isokite (MgCaPO4F), sheared by +1.12% between the [100] and [010] axes; HSE06 hybrid DFT; computed smallest valence-to-conduction band gap at the same k-point: 7.697 eV
chalcopyrite zinc tin diarsenide; GW (G₀W₀@HSE06); computed smallest valence-to-conduction band gap at the same k-point: 0.774 eV; vs expt.: band gap 0.7 eV
trigonal ordered Hf0.5Ti1.5SiC3 [P3m1], (0001)-plane biaxial strain: -0.75%; DFT-LDA; computed smallest valence-to-conduction band gap at the same k-point: 0.730 eV
orthorhombic RhAsTe [Pca21]; HSE06 hybrid DFT; computed smallest valence-to-conduction band gap at the same k-point: 1.405 eV
RbHgAlF6 [P312], on the lattice of RbHgGaF6; HSE06 hybrid DFT; computed smallest valence-to-conduction band gap at the same k-point: 5.192 eV
tetragonal ordered AlAs0.2Sb0.8 [I-4m2]; HISS+SOC; computed smallest valence-to-conduction band gap at the same k-point: 1.608 eV
cubic IrCdNaH6 [F-43m], P = 7.5 GPa; r2SCAN meta-GGA; computed smallest valence-to-conduction band gap at the same k-point: 4.260 eV
tetragonal gallium orthoniobate [I-4], uniaxial strain ε = +1% along [110]; GW (G₀W₀@HSE06); computed smallest valence-to-conduction band gap at the same k-point: 7.557 eV
rhombohedral ordered Cd0.75Zn0.25Se0.25Te0.75 [R3m]; HISS; computed smallest valence-to-conduction band gap at the same k-point: 1.638 eV
Cd2Mg5O7 [R3m]; vdW-DF-cx; computed smallest valence-to-conduction band gap at the same k-point: 0.350 eV
monoclinic ordered Ba2SeBr0.5Cl1.5 [Cm], with the lattice vectors of Sr4Se2BrCl3; evGW0@r2SCAN; computed smallest valence-to-conduction band gap at the same k-point: 4.708 eV
monoclinic Li4RbCsBr6 [C2/m]; PBEsol+D3(BJ); computed smallest valence-to-conduction band gap at the same k-point: 4.544 eV